{"formula": "OH-covered Cu2O(100) (5.6 bridging OH per nm²), a model for native Cu oxide", "case": "reaction Mo(MeCp)(CO)2(NO) → Mo(CO)2(NO)* + MeCp* (Mo(MeCp)(CO)2(NO) = dicarbonyl(methylcyclopentadienyl)(nitrosyl)molybdenum), cell footprint 1.43 nm²", "xc": "HSE06-D3(BJ)//r2SCAN+rVV10", "remark": "not checked against measurements", "reaction energy to the adsorbed products relative to the separated reactants (annealed surface) [eV]": 0.60}
{"formula": "*HCHO → *CH2 + *O over Ru(10-11)", "xc": "rev-vdW-DF2", "remark": "not checked against measurements", "reaction energy with each species adsorbed separately [eV]": -0.91}
{"formula": "the reaction Al(CH3)2* → Al(CH3)* + CH3* on Al-terminated Al3Ta(110)", "xc": "r2SCAN+rVV10//rev-vdW-DF2", "remark": "this method puts whole depositions too far uphill", "reaction energy with each species adsorbed separately [eV]": 0.37}
{"formula": "the reaction SiH3SiHSiH3* → SiH3SiH* + SiH3* on Si-terminated NbSi2(10-12)", "xc": "rev-vdW-DF2", "remark": "not checked against measurements", "reaction energy with each species adsorbed separately [eV]": -0.60}